DFT results

| Crystal | Functional | Remark | Result |
|---|---|---|---|
| orthorhombic KAs (001)/tetragonal MgF2 (100) interface | r2SCAN+rVV10 | - | ideal work of separation 0.289 J m⁻²; shortest nearest-neighbour distance across the interface 2.45 Å; interface dipole barrier -1.36 eV |
| monoclinic ZrTe3 (001)/cubic TiPtGe (100) interface | r2SCAN+rVV10 | this method failed a lab check: work of separation | ideal work of separation 1.30 J m⁻² |
| hexagonal PtSn (10-11)/tetragonal PbTiO3 (100) interface | r2SCAN+rVV10 | this method failed a lab check: work of separation | ideal work of separation 0.963 J m⁻² |
| orthorhombic Ba2PdF6 (100)/cubic InP (100) interface | r2SCAN+rVV10 | - | ideal work of separation 0.978 J m⁻²; shortest nearest-neighbour distance across the interface 2.20 Å; interface dipole barrier -1.03 eV |
| hexagonal Nb2AlC (0001)/cubic Cu (100) interface, fit 4 | r2SCAN+rVV10 | - | ideal work of separation 4.25 J m⁻²; shortest nearest-neighbour distance across the interface 2.52 Å; work function difference (Nb2AlC minus Cu) 0.290 eV |
| cubic Pt (100)/tetragonal PrOBr (001) interface, fit 2 | r2SCAN+rVV10 | this method failed a lab check: work of separation | ideal work of separation 0.706 J m⁻² |
| cubic BeTe (110)/rhombohedral CdCN2 (11-20) interface | r2SCAN+rVV10 | - | ideal work of separation 1.08 J m⁻²; shortest nearest-neighbour distance across the interface 1.66 Å; interface dipole barrier 1.52 eV |
| tetragonal BaSrTi2O6 (100) [perovskite (110)]/cubic La2Zr2O7 (110) interface | r2SCAN+rVV10 | - | ideal work of separation 0.742 J m⁻²; shortest nearest-neighbour distance across the interface 2.08 Å; interface dipole barrier 0.683 eV |
| tetragonal Ba2OTe (001)/cubic YN (100) interface, fit 2 | r2SCAN+rVV10 | - | ideal work of separation 0.438 J m⁻²; shortest nearest-neighbour distance across the interface 3.13 Å; interface dipole barrier -0.332 eV |
| hexagonal Be (0001)/cubic GaAs (110) interface | r2SCAN+rVV10 | this method failed a lab check: work of separation | ideal work of separation 1.24 J m⁻² |
| trigonal Ho2O2Se (0001)/GaSe (0001) (P-6m2) interface | r2SCAN+rVV10 | - | ideal work of separation 0.471 J m⁻²; shortest nearest-neighbour distance across the interface 3.23 Å; interface dipole barrier 0.519 eV |
| F-43m YPtSb(110) on F-43m InSb(110) | r2SCAN+rVV10 | - | ideal work of separation 1.57 J m⁻²; shortest nearest-neighbour distance across the interface 2.80 Å; interface dipole barrier -0.211 eV |
| hexagonal Zr5Si3 (10-10)/tetragonal MnIr (112) interface | r2SCAN+rVV10 | - | ideal work of separation 4.64 J m⁻²; shortest nearest-neighbour distance across the interface 2.34 Å; work function difference (Zr5Si3 minus MnIr) -0.671 eV |
| Fm-3m K2SiF6(110) on F-43m ScPtSb(110) | r2SCAN+rVV10 | - | ideal work of separation 0.379 J m⁻²; shortest nearest-neighbour distance across the interface 2.21 Å; interface dipole barrier -0.873 eV |
| F-43m ZnTe(110) on Pnma LaInO3(001) | r2SCAN+rVV10 | - | ideal work of separation 1.12 J m⁻²; shortest nearest-neighbour distance across the interface 1.97 Å; interface dipole barrier 1.12 eV |
| cubic Ni3Ge (110)/hexagonal PtSn (10-10) interface | r2SCAN+rVV10 | - | ideal work of separation 2.84 J m⁻²; shortest nearest-neighbour distance across the interface 2.39 Å; work function difference (Ni3Ge minus PtSn) 0.0768 eV |